crystal; functional; remark; result
HfO2(110) (polar orthorhombic hafnia structure) with a Cu(001) overlayer; r2SCAN+rVV10 with HSE06 band edges; -; barrier height ΦBn 2.69 eV
NbCrN/AlSb(001) stack; r2SCAN with HSE06 band edges; this method failed its lab check; "barrier height ΦBn 1.20 eV; barrier height ΦBp 0.37 eV"
FeCo2Si/GaN(000-1) stack; r2SCAN with HSE06 band edges; this method failed its lab check; "barrier height ΦBn 0.59 eV; barrier height ΦBp 2.57 eV"
Co2Si/4H-SiC(000-1) stack; r2SCAN with HSE06 band edges; this method failed its lab check; "barrier height ΦBn 1.30 eV; barrier height ΦBp 1.84 eV"